Calculated properties

orthorhombic Zn4AgNi3 (Cmmm, no. 65); PBEsol; formation energy per atom: -0.20 eV/atom
Ge4TeSe3 (R3m); MACE-MPA-0 (machine-learned potential); formation energy per atom: -0.18 eV/atom
monoclinic WNbSe4 (Cm, no. 8); LDA (remark: doubtful: it includes the strain energy of another functional's geometry); formation energy per atom: -0.75 eV/atom
trigonal SnGeSi (P3m1, no. 156); optB86b-vdW (remark: doubtful: it includes the strain energy of another functional's geometry); formation energy per atom: 0.12 eV/atom
InTe (R3m); PBE+D3 (remark: doubtful: it includes the strain energy of another functional's geometry); formation energy per atom: -0.33 eV/atom [lab value: InTe (I4/mcm): formation enthalpy = -17.2 kcal/mol (298 K)]
monoclinic ZrGeSi4N8 (Pm, no. 6); PBE (remark: doubtful: it includes the strain energy of another functional's geometry); formation energy per atom: -0.87 eV/atom
tetragonal TiCs2BrI5 (I4mm, no. 107); PBE (remark: doubtful: it includes the strain energy of another functional's geometry); formation energy per atom: -1.28 eV/atom
rhombohedral Ga2In3PAs4 (R3m, no. 160); PBE; formation energy per atom: -0.26 eV/atom